{"compound": "GaAs (110) surface, bare before adsorption, with 17.7 × 10¹⁴ H atoms/cm² adsorbed", "system": "1.35 nm² supercell", "method": "r2SCAN+rVV10", "remark": "a rebuilt layer, which a real surface needn't reach", "mean Bader charge before the modification (surface Ga bonded to 1 H of the added atoms) [e]": 0.70, "mean Bader charge after the modification (surface Ga bonded to 1 H of the added atoms) [e]": 0.87, "mean length of the intact back bonds to As before the modification (surface Ga bonded to 1 H of the added atoms) [Å]": 2.438, "mean length of the intact back bonds to As after the modification (surface Ga bonded to 1 H of the added atoms) [Å]": 2.453}
{"compound": "pristine hexagonal-phase La2O3(0001) slab after HCl adsorption at 5.8 per nm²", "system": "1.20 nm² supercell", "method": "r2SCAN+rVV10", "remark": "a rebuilt layer, which a real surface needn't reach", "mean Bader charge before the modification (surface La bonded to 2 Cl of the added atoms) [e]": 2.09, "mean Bader charge after the modification (surface La bonded to 2 Cl of the added atoms) [e]": 2.12, "mean length of the intact back bonds to O before the modification (surface La bonded to 2 Cl of the added atoms) [Å]": 2.523, "mean length of the intact back bonds to O after the modification (surface La bonded to 2 Cl of the added atoms) [Å]": 2.565}